r²SCAN gives the 180° ferroelectric domain wall parallel to (010) in the polar orthorhombic (Pca2_1) phase of HfO2 (no reversal of the tetragonal pattern, polar layers displaced by half a cell, a strained +3% and b strained 0% in the plane normal to the polar axis) (remark: not checked against measurements) a domain-wall energy of 231.3 mJ/m², an Eb for whole-wall migration by one step, oxygen staying within its cation tetrahedron of 43.7 mJ/m² and a polarisation jump ΔP across the wall, oxygen not leaving its cation tetrahedron of 87.3 μC cm⁻².
r²SCAN predicts that the 180° ferroelectric domain wall parallel to (100) in the polar orthorhombic (Pca2_1) phase of ZrO2 (with the tetragonal pattern kept and the polar layers in register) (remark: not checked against measurements) has a domain-wall energy of 189.7 mJ/m², an activation energy for concerted one-step motion of the full wall with oxygen crossing the cation plane of 849.3 mJ/m² and a polarization step across the DW, with oxygen crossing the cation plane of 135.9 μC cm⁻².